Calculated properties

[HSE06 on r2SCAN geometries] amorphous In-Ga-Zn-O (In:Ga:Zn = 2:1:3), Zn atom (bonded to 4 O; 2.02 Å from the defect) at an O vacancy (charge +2; the missing O was bonded to 1 Ga and 2 Zn; nearest metals Zn at 2.0 Å, Ga at 2.4 Å, Zn at 2.7 Å, Zn at 2.8 Å and Ga at 3.3 Å) (remark: such values missed their lab check; a learned potential made the glass; includes a lasting rearrangement of the glass): C_Q(⁶⁷Zn) = 26.8 MHz
[r2SCAN meta-GGA] amorphous oxide of In and Zn in the atomic ratio 1:5, Zn atom (bonded to 4 O at 1.96 to 2.04 Å) (the higher in coupling of 2 such), defect-free, quenched sample 3 (remark: such values missed their lab check; a learned potential made the glass): C_Q(⁶⁷Zn) = 17.1 MHz, EFG asymmetry parameter η = 0.78
[HSE06 on r2SCAN geometries] amorphous Ga-Zn oxide (Ga:Zn = 1:1), Zn atom (bonded to 5 O; 3.98 Å from the defect) at an O vacancy holding one H (charge +1; as H on metal; the missing O was bonded to 1 Ga and 3 Zn; nearest metals Zn at 1.9 Å, Zn at 1.9 Å, Ga at 2.0 Å, Zn at 2.4 Å and Zn at 3.7 Å) (remark: such values missed their lab check; a learned potential made the glass; the sign means little, as η is near 1): C_Q(⁶⁷Zn) = -23.8 MHz
[r2SCAN meta-GGA] amorphous oxide of Ga and Zn in the atomic ratio 1:5, Zn atom (bonded to 4 O at 1.89 to 2.11 Å) (the 3rd highest in coupling of 3 such), defect-free, quenched sample 3 (remark: such values missed their lab check; a learned potential made the glass): C_Q(⁶⁷Zn) = -28.4 MHz, EFG asymmetry parameter η = 0.38
[LAK on r2SCAN geometries] amorphous In-Ga-Zn-O (In:Ga:Zn = 3:1:1), Zn atom (bonded to 4 O; 3.94 Å from the defect) at an O vacancy with one H 4.0 Å away (charge -1; as H on metal; the missing O was bonded to 2 In and 2 Zn; the metals nearest to the vacant site are Ga at 1.6 Å, In at 1.6 Å, Zn at 2.1 Å, Ga at 3.2 Å and Zn at 3.4 Å) (remark: such values missed their lab check; a learned potential made the glass; it may ionize in a larger cell; metals trap two of the electrons, and in HSE06 such forms are almost never as stable as charge +1; the sign means little, as η is near 1): C_Q(⁶⁷Zn) = -12.7 MHz
[HSE06 on r2SCAN geometries] amorphous oxide of In and Zn in the atomic ratio 2:1, Zn atom (bonded to 4 O and 1 H; to 4 O without the defect; 2.06 Å from the defect) at interstitial H (charge -1; as H on metal; nearest metals Zn at 1.9 Å, In at 2.0 Å, Zn at 2.1 Å, Zn at 2.8 Å and In at 3.3 Å) (remark: such values missed their lab check; a learned potential made the glass; usually not the lowest form at this charge): C_Q(⁶⁷Zn) = -11.3 MHz
[HSE06 on r2SCAN geometries] amorphous Ga-Zn oxide (Ga:Zn = 1:2), Zn atom (bonded to 4 O at 1.95 to 2.04 Å), defect-free, quenched sample 4 (remark: such values missed their lab check; a learned potential made the glass): C_Q(⁶⁷Zn) = -16.6 MHz
[r2SCAN meta-GGA] amorphous In-Ga-Zn-O (In:Ga:Zn = 2:1:2), Zn atom (bonded to 4 O; 1.92 Å from the defect) at an O vacancy (charge +2; the missing O was bonded to 1 In and 3 Zn; nearest metals Zn at 1.9 Å, Zn at 2.4 Å, Zn at 2.4 Å, In at 2.6 Å and Zn at 3.1 Å) (remark: such values missed their lab check; a learned potential made the glass): C_Q(⁶⁷Zn) = 27.0 MHz, EFG asymmetry parameter η = 0.50
[HSE06 on r2SCAN geometries] amorphous In-Ga-Zn-O (In:Ga:Zn = 1:1:4), Zn atom (neighbours O at 1.95, 1.96 and 2.00 Å; H at 1.58 Å; nearest metal Zn at 2.81 Å; 1.58 Å from the defect) at an O vacancy with one H 4.2 Å away (charge -1; as H on metal; the missing O was bonded to 4 Zn; the metals nearest to the vacant site are Zn at 1.5 Å, Zn at 1.7 Å, In at 2.1 Å, Zn at 2.7 Å and Zn at 3.3 Å) (remark: such values missed their lab check; a learned potential made the glass; it may ionize in a larger cell; metals trap two of the electrons, and in HSE06 such forms are almost never as stable as charge +1; the sign means little, as η is near 1): C_Q(⁶⁷Zn) = -14.9 MHz, EFG asymmetry parameter η = 0.97
[HSE06 on r2SCAN geometries] amorphous In-Ga-Zn-O (In:Ga:Zn = 1:3:6), Zn atom (with a share of the trapped electrons; neighbours O at 2.01, 2.04 and 2.08 Å; nearest metal Zn at 2.66 Å; 1.73 Å from the defect) at an O vacancy (charge 0; the missing O was bonded to 1 Ga and 3 Zn; nearest metals Zn at 1.7 Å, Zn at 1.7 Å, Zn at 1.9 Å, Ga at 2.1 Å and Ga at 3.3 Å) (remark: such values missed their lab check; a learned potential made the glass): C_Q(⁶⁷Zn) = 12.8 MHz, EFG asymmetry parameter η = 0.40
[r2SCAN meta-GGA] amorphous oxide of In and Zn in the atomic ratio 1:1, Zn atom (bonded to 4 O; 3.33 Å from the defect) at an O vacancy with one H 4.1 Å away (charge -1; as H on metal; the missing O was bonded to 2 In and 2 Zn; the metals nearest to the vacant site are Zn at 1.6 Å, In at 1.8 Å, In at 2.5 Å, In at 3.1 Å and Zn at 3.3 Å) (remark: such values missed their lab check; a learned potential made the glass; metals trap two of the electrons, and in HSE06 such forms are almost never as stable as charge +1): C_Q(⁶⁷Zn) = 16.2 MHz, EFG asymmetry parameter η = 0.17
[LAK on r2SCAN geometries] amorphous oxide of In and Zn in the atomic ratio 1:2, Zn atom (bonded to 3 O; 3.20 Å from the defect) at an O vacancy holding one H (charge -1; as H on metal; the missing O was bonded to 1 In and 3 Zn; nearest metals Zn at 1.9 Å, Zn at 2.1 Å, In at 2.3 Å, Zn at 2.4 Å and Zn at 2.8 Å) (remark: such values missed their lab check; a learned potential made the glass; it may ionize in a larger cell; metals trap two of the electrons, and in HSE06 such forms are almost never as stable as charge +1): C_Q(⁶⁷Zn) = 53.0 MHz
[HSE06 on r2SCAN geometries] amorphous oxide of In and Zn in the atomic ratio 1:3, Zn atom (bonded to 4 O; 2.38 Å from the defect) at interstitial H (charge +1; as a hydroxyl; nearest metals Zn at 2.4 Å, Zn at 2.5 Å, Zn at 2.7 Å, In at 2.8 Å and Zn at 3.0 Å) (remark: such values missed their lab check; a learned potential made the glass): C_Q(⁶⁷Zn) = 12.0 MHz
[r2SCAN meta-GGA] amorphous In-Ga-Zn-O (In:Ga:Zn = 2:1:1), Zn atom (bonded to 4 O; 3.44 Å from the defect) at an O vacancy with one H 3.1 Å away (charge -1; as H on metal; the missing O was bonded to 1 Ga and 2 Zn; the metals nearest to the vacant site are Zn at 1.6 Å, Ga at 1.6 Å, Zn at 2.2 Å, Zn at 2.6 Å and In at 3.3 Å) (remark: such values missed their lab check; a learned potential made the glass; the structure isn't a minimum in HSE06; it may ionize in a larger cell; metals trap two of the electrons, and in HSE06 such forms are almost never as stable as charge +1): C_Q(⁶⁷Zn) = -10.4 MHz, EFG asymmetry parameter η = 0.15
[r2SCAN meta-GGA] amorphous In-Ga-Zn-O (In:Ga:Zn = 1:3:2), Zn atom (bonded to 4 O; 2.48 Å from the defect) at interstitial H (charge +1; as a hydroxyl; nearest metals Zn at 2.5 Å, Zn at 2.5 Å, In at 2.6 Å, In at 2.7 Å and In at 2.8 Å) (remark: such values missed their lab check; a learned potential made the glass): C_Q(⁶⁷Zn) = 20.6 MHz, EFG asymmetry parameter η = 0.50
[r2SCAN meta-GGA] amorphous oxide of Ga and Zn in the atomic ratio 5:1, Zn atom (bonded to 5 O; 2.60 Å from the defect) at interstitial H (charge -1; as a hydroxyl; nearest metals Ga at 2.4 Å, Ga at 2.5 Å, Ga at 2.5 Å, Ga at 2.6 Å and Zn at 2.6 Å) (remark: such values missed their lab check; a learned potential made the glass; metals trap two of the electrons; includes a lasting rearrangement of the glass): C_Q(⁶⁷Zn) = 18.7 MHz, EFG asymmetry parameter η = 0.40
[LAK on r2SCAN geometries] amorphous In-Ga-Zn-O (In:Ga:Zn = 1:2:1), Zn atom (bonded to 4 O; 3.95 Å from the defect) at interstitial H (charge -1; as a hydroxyl; nearest metals In at 2.6 Å, In at 2.6 Å, Ga at 2.7 Å, Ga at 2.8 Å and Ga at 3.0 Å) (remark: such values missed their lab check; a learned potential made the glass; metals trap two of the electrons, and in HSE06 such forms are almost never as stable as charge +1; includes a lasting rearrangement of the glass): C_Q(⁶⁷Zn) = 40.5 MHz
[HSE06 on r2SCAN geometries] amorphous oxide of Ga and Zn in the atomic ratio 2:1, Zn atom (bonded to 3 O; to 4 O without the defect; 2.57 Å from the defect) at an O vacancy with one H 2.8 Å away (charge -1; as H on metal; the missing O was bonded to 2 Ga and 1 Zn; the metals nearest to the vacant site are Ga at 1.5 Å, Ga at 1.5 Å, Zn at 2.6 Å, Ga at 3.5 Å and Zn at 3.5 Å) (remark: such values missed their lab check; a learned potential made the glass; metals trap two of the electrons): C_Q(⁶⁷Zn) = 51.9 MHz
[r2SCAN meta-GGA] amorphous In-Ga-Zn oxide (In:Ga:Zn = 2:3:1), Zn atom (bonded to 4 O at 1.91 to 2.04 Å), defect-free, quenched sample 4 (remark: such values missed their lab check; a learned potential made the glass): C_Q(⁶⁷Zn) = 20.2 MHz, EFG asymmetry parameter η = 0.44
[r2SCAN meta-GGA] amorphous In-Ga-Zn-O (In:Ga:Zn = 1:4:1), Zn atom (bonded to 5 O; 3.61 Å from the defect) at an O vacancy (charge 0; the missing O was bonded to 2 Ga and 1 Zn; nearest metals Ga at 1.5 Å, Ga at 1.6 Å, Zn at 2.2 Å, Zn at 3.6 Å and Zn at 3.6 Å) (remark: such values missed their lab check; a learned potential made the glass): C_Q(⁶⁷Zn) = 22.1 MHz, EFG asymmetry parameter η = 0.34
[r2SCAN meta-GGA] amorphous In-Ga-Zn-O (In:Ga:Zn = 1:1:2), Zn atom (bonded to 5 O at 1.97 to 2.31 Å), defect-free, quenched sample 8 (remark: such values missed their lab check; a learned potential made the glass): C_Q(⁶⁷Zn) = -19.1 MHz, EFG asymmetry parameter η = 0.87
[LAK on r2SCAN geometries] amorphous In-Ga-Zn-O (In:Ga:Zn = 5:1:3), Zn atom (bonded to 4 O; 2.62 Å from the defect) at interstitial H (charge -1; as H on metal; nearest metals Zn at 1.7 Å, In at 1.9 Å, Zn at 2.6 Å, In at 3.2 Å and In at 3.3 Å) (remark: such values missed their lab check; a learned potential made the glass; usually not the lowest form at this charge; includes a lasting rearrangement of the glass): C_Q(⁶⁷Zn) = -14.2 MHz
[r2SCAN meta-GGA] amorphous In-Ga-Zn oxide (In:Ga:Zn = 5:1:6), Zn atom (bonded to 3 O and 1 H; to 3 O without the defect; 2.17 Å from the defect) at interstitial H (charge -1; as H on metal; nearest metals Zn at 1.7 Å, In at 1.9 Å, Zn at 2.2 Å, Zn at 3.3 Å and Zn at 3.3 Å) (remark: such values missed their lab check; a learned potential made the glass; usually not the lowest form at this charge): C_Q(⁶⁷Zn) = 48.6 MHz, EFG asymmetry parameter η = 0.31